Calculated properties

crystal, symmetry, case, method, result
Al12Cr, Im-3, -, r2SCAN, bulk modulus 96 GPa
Ni3C, P6322, +1.5% biaxial strain in the (10-10) plane, PBEsol, calculated band gap 0.00 eV